AgYF4 (space group R-3m) by PBEsol → hole mass (harmonic mean over directions) 3.637 m_e